We ran PBEsol on r2SCAN geometries on Os on Cu's site at the top of the slip by 1/2[1-10] on (110) in copper (space group Fm-3m) (remark: not checked against measurements) and found that its E_seg at the site nearest the fault plane, negative for binding is 0.303 eV and its ΔE_seg (most favorable site near the fault, negative = segregation favored) is 0.015 eV.
When V on Ru's site at the intrinsic stacking fault on (111) in ruthenium (space group Fm-3m) is calculated with RPBE on r2SCAN geometries (remark: not checked against measurements), the E_seg at the site nearest the fault plane, negative for binding is -0.037 eV.